Bi2Te3, silicon on the bismuth site in a sheet, 12.5% Si by GGA-PBEsol => work function Φ 4.99 eV
Ti2CN(100) surface [No. 59], 4.5 Å film by GGA-PBEsol => work function Φ 3.79 eV
AgAl3, (111)-oriented slab, about 9 Å thick, with Ga for the outermost Ag by GGA-PBE => work function Φ 3.91 eV
Ti2GeSi3 [C2], (100) surface, 4.2 Å film by GGA-PBE => work function Φ 4.25 eV
TaN(10-10) surface [No. 194], 5.1 Å film by r²SCAN => work function Φ 4.48 eV [expt.: TaN (phase not stated): work function = 4.3 eV (film, approximate, gate metal)]
RhLi(11-20) surface [No. 187], 6.6 Å film by GGA-PBE => work function Φ 3.53 eV
ordered NiGe0.5Si0.5(001) surface [No. 4], 9.2 Å film by r²SCAN => work function Φ 4.63 eV
Zn2AuNi2Ti(110) surface [No. 99], 6.3 Å film by revPBE => work function Φ 3.85 eV
MoN(110) surface [No. 139], 6.0 Å film by GGA-PBE => work function Φ 3.76 eV [expt.: MoN (phase not stated): work function = 5.33 eV (capacitor top electrode material)]
HfTi2CN2(010) surface [No. 44], 4.3 Å film by GGA-PBE => work function Φ 2.71 eV
ordered NbW0.5Mo0.5S4 [No. 8], 2D form, 1 layer by PBE+D3(BJ) => work function Φ 5.95 eV
CsCl-type HgLi(110) surface, 4.6 Å film by DFT-LDA => work function Φ 3.66 eV